DFT results

surface-methylated a-SiO2 mimicking SiOCH (per nm²: 2.8 Si-CH3, 1.4 OH) with O-MoF5* grafted by reaction of MoF6 at O-H* (byproduct HF), reaction MoF5* + H2 → MoHF4* + HF, 1.45 nm² cell, gas at 10 Pa / transition-state theory on rev-vdW-DF2//r²SCAN+rVV10 (remark: not checked against measurements; one patch of a glass that a learned potential made; the slab may have a lower form) / Arrhenius activation energy for reaction from the adsorbed state (250 °C) 1.60 eV / log10 of the rate constant from the adsorbed state in s⁻¹ at 250 °C -5.8 / lg(k_rev/s⁻¹), T = 250 °C 7.6 / kB T² d ln k_des/dT for the gaseous product at 250 °C 0.39 eV / log10 of the desorption rate constant of the gaseous product in s⁻¹ at 250 °C 12.1 / log10 of the reaction probability per impingement at T = 250 °C -18.0
bare (10-10) surface of AlN, etch step SOCl2(g) → Cl (on 1 Al) + SOCl (on 1 Al and 1 N) (SOCl2 breaking its S-Cl bond), 0.93 nm² cell / rev-vdW-DF2//r²SCAN+rVV10 (remark: not checked against measurements) / E(product) − E(separated reactants) -4.51 eV
gas-phase ion-pair formation e⁻ + Mo(iPr)Cl5 → Mo(iPr)Cl4⁺ (rearranged) + Cl⁻ + e⁻ / ωB97M-V//ωB97X-D3(BJ) (remark: not checked against measurements) / thermodynamic threshold energy at 0 K 5.20 eV
wurtzite BeO, Zn dopant on a Be site, charge -2, no free-carrier scattering, 1e20 defects/cm³ / PBEsol (partly with r²SCAN force constants) + T-matrix and Boltzmann transport (remark: the same calculation in r2SCAN missed its lab check on dopants that give free carriers; the defect's scattering is probably a little low) / κL (⊥ c, 300 K) 106 W/m-K / lattice thermal conductivity along the c axis at 300 K 112 W/m-K
gas-phase dissociative electron attachment e⁻ + InMe(OAc) → InMe + OAc⁻ / PBE0-D3(BJ)//ωB97X-D3(BJ) (remark: not checked against measurements) / thermodynamic threshold energy at 0 K -0.24 eV
amorphous In-Zn oxide (In:Zn = 1:2), O atom (bonded to 1 In and 3 Zn; 3.05 Å from the defect) at interstitial H (charge -1; as H on metal; nearest metals Zn at 1.6 Å, Zn at 1.8 Å, Zn at 2.3 Å, Zn at 3.1 Å and In at 3.3 Å) / HSE06 on r²SCAN geometries (remark: such values missed their lab check; a learned potential made the glass; usually not the lowest form at this charge; includes a lasting rearrangement of the glass) / C_Q(¹⁷O) 2.40 MHz
crystalline LaF3 (P-3c1), etch reaction LaF3(s) + 3 HCOOH(g) → La(HCOO)3(g) + 3 HF(g) / rev-vdW-DF2//r²SCAN+rVV10 (remark: only r2SCAN+rVV10 has a lab check's verdict) / ΔE_overall per atom removed 3.89 eV
F on O's site in amorphous InGaZnO4, at an O site originally bonded to Ga at 1.83 Å, Ga at 1.85 Å, Zn at 1.96 Å / HSE06 (relaxed in HSE06) (remark: a learned potential made the glass; not checked against measurements; one site in one model; the ion has left its site, so it's more like an interstitial near a neutral vacancy) / transition level (+/-) below Ec -0.55 eV
imidazole adsorbed on TiN(111), with a full layer of O in the places of the next N, and H on one O in three, coverage 1.08 per nm², intact / vdW-DF2 (remark: not checked against measurements; an idealized termination) / binding energy to the surface (negative if bound) -0.69 eV
a-InGaZnO (In:Ga:Zn = 5:1:6), O atom (bonded to 3 In and 1 Zn; 3.83 Å from the defect) at an O vacancy (charge 0; the missing O was bonded to 4 In; nearest metals In at 1.5 Å, In at 2.1 Å, In at 2.2 Å, In at 2.6 Å and Zn at 3.7 Å) / HSE06 on r²SCAN geometries (remark: such values missed their lab check; a learned potential made the glass) / C_Q(¹⁷O) -0.89 MHz
h-BN, C dopant on a B site, at the measured lattice, charge 0, spin 1/2, about C3v symmetry, nucleus: B with 3 N at 1.44 to 1.45 Å, 4.33 Å from the atom with the most spin, mean of 3 alike / HSE06 (remark: in a test radical the isotropic part was over 25% off the all-electron value) / isotropic component of the boron-11 hyperfine interaction 0.70 MHz / axial part b of the boron-11 hyperfine tensor (where A∥ = a + 2b) -0.38 MHz
monoclinic InAl7N8 (Cm), Ti dopant on an Al site, an ordered alloy, on the 4b site with 4 N neighbours at a mean 1.90 Å / r²SCAN with HSE06 band edges (remark: less sure for a partly filled d or f shell; the host's gap may be too narrow; this method missed its lab check) / donor level (+/0) above Ev 3.60 eV / donor level (+/0) below Ec 0.93 eV
an isolated pair of neutral Mo and Ag atoms, lowest electronic state found, relative to the separate atoms / scalar-relativistic PBE0 (remark: not checked against measurements) / energy relative to the separated atoms at R = 1.3 Å 54.89 eV / energy relative to the separated atoms at R = 1.4 Å 36.49 eV / energy relative to the separated atoms at R = 1.5 Å 24.22 eV / energy relative to the separated atoms at R = 1.6 Å 15.86 eV / energy relative to the separated atoms at R = 1.8 Å 6.464 eV / energy relative to the separated atoms at R = 2 Å 2.061 eV
cubic RuAl (Pm-3m), in tension along [110], other stresses relaxed / RPBE / true axial stress σt under 15% tensile strain 27.7 GPa
gas-phase reaction Sr(mmp)2 → Sr(mmp) + mmp, mmp: 1-methoxy-2-methyl-2-propoxo / r²SCAN-D4//PBE0-D3(BJ) (remark: not checked against measurements) / bond dissociation energy at 298 K (as an enthalpy) 406.0 kJ mol⁻¹
dissociative electron ionisation of an isolated ZrCl2Br2 molecule into ZrCl2Br⁺, atomic bromine and 2 outgoing electrons / B2GP-PLYP-D3(BJ)//ωB97X-D3(BJ) (remark: not checked against measurements) / thermodynamic threshold energy at 0 K 12.06 eV